DFT results

r2SCAN+rVV10 with HSE06 band edges predicts that Pm-3m RuAl(110) on F-43m ScPdSb(110), fit 2 (remark: this method failed a lab check: a barrier's change between two metals on one substrate) has an n-SBH of 0.486 eV and a p-SBH of -0.0859 eV.